Simulation summary

Within r²SCAN, EuAl2Te4 (space group I422) is found to have a largest atomic magnetic moment of 6.98 μ_B, a spontaneous magnetization of 0.00 T and a ferromagnetic stabilization energy relative to the lowest competing magnetic order of -2 meV per magnetic atom.
TlCu2I3 (space group Cmcm) was studied in r²SCAN, where its crystallographic density D<sub>x</sub> equals 6.03 g/cm3, its E<sub>hull</sub> (compound itself excluded from the hull) equals 16 meV per atom and its cohesive energy of the solid equals 2.65 eV per atom.
Within r²SCAN+rVV10, orthorhombic CsNaZrO3 (space group Cmcm, orthorhombic) is found to have a G-modulus of 24 GPa and a Young's modulus of 63 GPa.
Within r²SCAN+rVV10, the protactinium uranium oxide PaUO<sub>5</sub> (space group Ima2) (remark: the magnetic order is undecided) is found to have a magnetic moment per atom of 0.14 μ_B/atom.
Within r²SCAN, the cesium silver fluoride Cs<sub>12</sub>Ag<sub>6</sub>F<sub>19</sub> (space group P-1) is found to have a ΔE<sub>f</sub> of -2.29 eV per atom.
Within r²SCAN+rVV10, BiScSe3 (space group C2/m) is found to have a B<sub>0</sub> of 24 GPa.
K2AgCrF6 (space group Fm-3m) was studied in r²SCAN+U, where its V/N equals 15.5 Å3/atom.
Within r²SCAN+U fit to orders, mean field, KV(SO4)2 (space group R-3) is found to have a T<sub>C</sub>^MFA (total-energy mapping) of 4 K.
Within HSE06, ordered Cs<sub>0.75</sub>Li<sub>0.25</sub>Pb (space group R3m) is found to have a calculated smallest direct band-gap energy E<sub>g</sub>,dir of 1.17 eV.
the cadmium iridium selenide CdIr<sub>2</sub>Se<sub>4</sub> (space group Fd-3m) (nonmagnetic calculation) was studied in r²SCAN, where its B<sub>0</sub> equals 99 GPa.
I<sub>3</sub>NbO (space group P-42<sub>1</sub>m) was studied in r²SCAN+rVV10, where its crystallographic density D<sub>x</sub> equals 5.21 g/cm3, its E<sub>hull</sub> (compound itself excluded from the hull) equals 2 meV per atom and its cohesive energy of the solid equals 4.00 eV per atom.
Cl<sub>2</sub>NiSe<sub>6</sub> (space group P-1) was studied in r²SCAN+rVV10, where its magnetic moment per atom equals 0.00 μ_B/atom.